With r²SCAN+rVV10, we obtain for W(NtBu)2(NMe2)2 adsorbed on α-cristobalite SiO2(101) with 4.9 F per nm² (coverage 0.61 per nm², intact) (remark: not checked against measurements) an adsorbate binding energy Eb (more negative = stronger binding) of -0.69 eV. With LAK on r²SCAN geometries, we obtain for an O atom (bonded to 2 Ga and 1 Zn; 3.57 Å from the defect) at an O vacancy (charge 0; the missing O was bonded to 1 Ga and 2 Zn; nearest metals Zn at 1.4 Å, Ga at 1.7 Å, Zn at 1.9 Å, Ga at 3.1 Å and Ga at 3.4 Å) in amorphous oxide of Ga and Zn in the atomic ratio 1:1 (remark: such values missed their lab check; a learned potential made the glass) a C_Q (e²qQ/h) of ¹⁷O of 4.00 MHz. With r²SCAN molecular dynamics, we obtain for one impact of a neutral 25 eV Ar atom on TiN(111), with a full layer of NH in the places of the next N (incident along the normal, on a line that passes 1.44 Å from H 1.0 Å above the top and 1.54 Å from H 1.0 Å above the top, slab at 0 K, depths below the host's highest atom, negative above it) (remark: one trajectory, not a mean) a depth of the incident particle at 65.3 fs of -0.42 Å, a depth of the incident particle at 107.3 fs of -1.66 Å, a depth of the incident particle at 123.8 fs of -2.30 Å, a depth of the incident particle at 138.8 fs of -2.91 Å and a depth of the incident particle at 168.3 fs of -4.15 Å. Calculations on a H interstitial defect paired with Al-site Ca in α-aluminium oxide (R-3c) (charge +1, spin 1/2, about C1 symmetry, nucleus: H with 1 O at 0.99 Å and 1 Ca at 2.15 Å, part of the defect, 6.02 Å from the atom with the most spin) with HSE06 yield a ¹H principal hyperfine coupling constant (smallest in magnitude) of -0.48 MHz, an intermediate-magnitude principal value of the ¹H hyperfine tensor of -0.79 MHz and a largest-magnitude principal value of the ¹H hyperfine tensor of 1.50 MHz.